Calculated properties

compound, space group, case, functional, WF [eV]
VPd2, Immm, (001) surface, r2SCAN, 4.67